Simulation summary

At the optB88-vdW level, Sb4TeSe (P-3m1) (remark: doubtful) shows a density of electronic states g(E) within roughly 0.4 eV on either side of the Fermi level of 0.437 states/eV per atom.
At the rSCAN level, monoclinic TaNbMo₂Ir₄Si₄ (Pm, no. 6) ((001) in-plane biaxial strain of -2.4%) shows a density of electronic states g(E) within roughly 0.4 eV on either side of the Fermi level of 0.409 states/eV per atom, a spin polarisation near the Fermi level of 8.09 % and a largest atomic spin magnetic moment of 0.526 μ_B.
At the rVV10 level, trigonal Ge₂SbInTe₅ (P3m1, no. 156) shows a density of electronic states g(E) within roughly 0.4 eV on either side of the Fermi level of 0.282 states/eV per atom.
At the DFT-PBE level, rhombohedral MoRu₁₁ (R32, no. 155) (-0.5% [11̄00] uniaxial strain) shows a density of electronic states g(E) within roughly 0.4 eV on either side of the Fermi level of 0.900 states/eV per atom, a strain energy of 0.511 meV/atom and a uniaxial stress (+ tensile, − compressive) of -2.377 GPa.
At the DFT-PBE level, β-Ag2Te (P21/c) (+1.6% biaxial strain in the (010) plane, other dimensions held) (remark: doubtful) shows a density of electronic states g(E) within roughly 0.4 eV on either side of the Fermi level of 0.081 states/eV per atom.
At the DFT-PBEsol level, NiPtAg6Cu8 (Pm) (-1.2% biaxial strain in the (010) plane) shows a density of electronic states g(E) within roughly 0.4 eV on either side of the Fermi level of 0.390 states/eV per atom and a direction-averaged in-plane stress σip (positive for tension) of -2.484 GPa.
At the PBE+D3 level, monoclinic Cu₃PS₄ (Pm, no. 6) shows a density of electronic states g(E) within roughly 0.4 eV on either side of the Fermi level of 0.364 states/eV per atom.
According to DFT-r2SCAN, Cu3V2Sb4 (P63/mmc) has a density of electronic states g(E) within roughly 0.4 eV on either side of the Fermi level of 0.429 states/eV per atom.
According to DFT (LDA), tetragonal HfNb₃Se₈ (P4̄m2, no. 115) (P = 1 GPa) (remark: doubtful) has a density of electronic states g(E) within roughly 0.4 eV on either side of the Fermi level of 0.836 states/eV per atom.
At the DFT-r2SCAN level, orthorhombic HfZrMo₂Si₂ (Pmc2₁, no. 26) (+1.6% equibiaxial strain in (001), other strain components zero) shows a density of electronic states g(E) within roughly 0.4 eV on either side of the Fermi level of 0.440 states/eV per atom, a strain energy of 11.03 meV/atom and a direction-averaged in-plane stress σip (positive for tension) of 6.562 GPa.
According to DFT-PBE, tetragonal CoNiGe₄ (P4/nmm, no. 129) (at the lattice parameters of CoNiSi₄) has a density of electronic states g(E) within roughly 0.4 eV on either side of the Fermi level of 0.268 states/eV per atom.
According to optB88-vdW, trigonal TaWS₄ (P3̄m1, no. 164) (remark: doubtful) has a density of electronic states g(E) within roughly 0.4 eV on either side of the Fermi level of 0.323 states/eV per atom.
At the DFT (LDA) level, cubic SnTe₂ (Fd3̄m, no. 227) ((001) in-plane biaxial strain of +1.5%) shows a density of electronic states g(E) within roughly 0.4 eV on either side of the Fermi level of 0.642 states/eV per atom and a direction-averaged in-plane stress σip (positive for tension) of 0.431 GPa.
At the DFT-r2SCAN level, hexagonal MgCo₆Si₆ (P6/mmm, no. 191) (at the lattice parameters of MgCo₆Ge₆) shows a density of electronic states g(E) within roughly 0.4 eV on either side of the Fermi level of 0.460 states/eV per atom.
At the DFT-PBE level, orthorhombic TiTaNbCo₉ (Amm2, no. 38) (-4.5% [001] uniaxial strain) (remark: doubtful: the average over energy may be far from the value at the Fermi level itself, and can even change the other way) shows a density of electronic states g(E) within roughly 0.4 eV on either side of the Fermi level of 1.171 states/eV per atom.
According to DFT-PBEsol, orthorhombic TaRuO₄ (Pmn2₁, no. 31) has a density of electronic states g(E) within roughly 0.4 eV on either side of the Fermi level of 0.409 states/eV per atom.